First-principles data

When the neutral F interstitial (Fᵢ) in BaCaTa₂O₆ in P4/mmm (30-atom host supercell, chemical potentials taken from the elemental phases) is calculated with r2SCAN meta-GGA, the formation energy is -2.2 eV.

When Fe substituting for Al (11-fold site) in delta-Pd2Al3 in P-3m1 (1 in 18) is calculated with r2SCAN meta-GGA, the lattice constant a is 4.211 Å, the lattice constant c is 5.172 Å, the mean distance from the doped site to its 11 nearest neighbours is 2.790 Å and the change in volume per atom is -0.003 %.

When the CaPtP(112̄0) surface in P6̄m2 (4.0-Å-thick slab) is calculated with r2SCAN+D3(BJ)+SOC, the density of states within about 0.2 eV of the Fermi level is 0.659 states/eV per atom.

We ran N12 on an I atom occupying a Te lattice site (ITe) (site 1 of 3) in Hg₂SeTe in P3m1 (1 of 9 replaced) and found that its substitution energy is 0.0 eV.

When a (110) film of TiRuIrAl (about 11 Å thick, with Tl for the outermost Al) is calculated with r2SCAN meta-GGA, the density of states within about 0.2 eV of the Fermi level is 0.549 states/eV per atom.

We ran MS-PBEl on FeSbSe in P2₁/c (remark: doubtful: it includes the strain energy of another functional's geometry) and found that its formation energy is -0.2 eV per atom.

When the (100) surface of IrPdGe2 in Pmn21 (7.3 Å film) is calculated with DFT-LDA, the density of states within about 0.2 eV of the Fermi level is 0.523 states/eV per atom.

When Hg₆TeSSe₄ in Cm is calculated with DFT (PBEsol), the formation energy is -0.2 eV per atom.

We ran r2SCAN meta-GGA on the ZrCuSn(112̄0) surface in P6̄m2 (4.4-Å-thick slab) and found that its work function is 4.5 eV.

When CsKTe₃ in Cmc2₁ is calculated with MS2 (remark: doubtful), the hole mass (harmonic mean over directions) is 1.058 m_e.

We ran WC on a Ge atom occupying an Al lattice site (GeAl) (site 1 of 3) in GaAl₅N₅P in R3 (1 of 10 replaced) (remark: doubtful: it includes the strain energy of another functional's geometry) and found that its substitution energy is 3.6 eV.

When P substituting for N (site 1 of 3) in Hf6CN5 in R-3 (1 in 20) is calculated with DFT (PBEsol), the density of states within about 0.4 eV of the Fermi level is 0.234 states/eV per atom.

When InGa₂AlO₆ in R3̄ is calculated with HSE06 hybrid DFT, the formation energy is -2.1 eV per atom.

When the Ag₇Al₃(110) surface in Pmm2 (7.1-Å-thick slab) is calculated with DFT-LDA (remark: doubtful: it includes the strain energy of another functional's geometry), the surface energy is 1.1 J/m².

We ran r2SCAN meta-GGA on substitutional Lu (LuAg) in Ag (elemental silver) (1 of 27 replaced) and found that its density of states within about 0.4 eV of the Fermi level is 0.304 states/eV per atom.

When a Bi atom occupying a Te lattice site (BiTe) (site 1 of 2) in Zn₈S₃Se₃Te₂ in P3m1 (1 of 6 replaced) is calculated with HSE06 hybrid DFT (remark: doubtful: it includes the strain energy of another functional's geometry), the substitution energy is 2.1 eV.

We ran r2SCAN+SOC on Y₂CuAl₃ in Cm and found that its density of states within about 0.2 eV of the Fermi level is 0.603 states/eV per atom.

We ran r2SCAN-L on V₄AuC₂S in P6̄m2 and found that its density of states within about 0.2 eV of the Fermi level is 0.703 states/eV per atom.

When Ba₄Se₃Te in Pmmm is calculated with r2SCAN meta-GGA, the elastic Debye temperature is 204.2 K.

When a neutral Pt vacancy (site 3 of 5) in NbMnPt14 in P4/mmm (32-atom cell, from the pure elements) is calculated with DFT (PBEsol), the formation energy is 1.9 eV.

We ran r2SCAN meta-GGA on TlGeVCl₆ in P312 and found that its formation energy is -1.3 eV per atom.

We ran r2SCAN+D3(BJ) on ZrMo₂Se₄Te₂ in Cm and found that its volume is 24 Å³ per atom.

We ran HSE06 hybrid DFT on Ba₂TaO₄ in I4/mmm (remark: doubtful: it includes the strain energy of another functional's geometry) and found that its formation energy is -2.8 eV per atom.

We ran DFT (PBEsol) on Mg₂La₂Sb₂N in I4/mmm and found that its volume is 23 Å³ per atom.

We ran DFT (PBEsol) on Mg3PdGa in Pmmn and found that its density of states within about 0.4 eV of the Fermi level is 0.355 states/eV per atom.

When SrNiCu₂Ga₄ in R3̄m is calculated with r2SCAN meta-GGA, the formation energy is -0.3 eV per atom.

We ran r2SCAN meta-GGA on a neutral missing In atom (VIn) (site 1 of 2) in Zr₄AuIn₃ in P4/mmm (32-atom host supercell) and found that its density of states within about 0.4 eV of the Fermi level is 0.696 states/eV per atom.

When a neutral missing Ag atom (VAg) (next to 4 Ag and 6 Al) in YAg₅Al₇ in C2 (26-atom host supercell, chemical potentials taken from the elemental phases) is calculated with OFR2 (remark: doubtful: it includes the strain energy of another functional's geometry), the formation energy is 0.7 eV.

We ran r2SCAN meta-GGA on a neutral Rh-on-P antisite (site 2 of 2) in RhAsP in P1 (36-atom cell) and found that its mean outward shift of the defect site's first shell of neighbours is 0.065 Å and its largest shift of a host atom is 0.103 Å.

We ran r2SCAN meta-GGA on a Sn atom occupying a Si lattice site (SnSi) (site 3 of 3) in 5H-CaAlSi (1 of 20 replaced) and found that its substitution energy is 0.2 eV.

We ran r2SCAN meta-GGA on the (10-10) surface of AgIn in P6/mmm (18.1 Å film) and found that its surface energy is 0.6 J/m².

When the (001) surface of RbReO4 in I41/a (16.2 Å film) is calculated with r2SCAN meta-GGA, the ionization potential is 7.8 eV.